Within LAK + Landauer transport, Zn at the symmetric Σ5 (310)[001] tilt GB in W (bcc) (taking the place of tungsten atoms, 1.26 solute atoms per square nanometre) (remark: the same calculation in r2SCAN missed its lab check on pure metals' clean boundaries; may not be converged) is found to have a specific resistance added to the clean boundary's of 0.28 fΩ m², a specific resistance of 1.56 fΩ m², a mean electron reflection probability of 54.5 % and a Landauer conductance per area of 0.3485 ×10¹⁵ S/m².